| Compound | Symmetry | Theory | Remark | Enthalpy of formation [eV per atom] |
|---|---|---|---|---|
| monoclinic C$_8$H$_4$As$_2$ | P2$_1$/c, No. 14 | PET-MAD-S 1.6 (machine-learned potential) | doubtful: it includes the strain energy of another functional's geometry | 0.38 |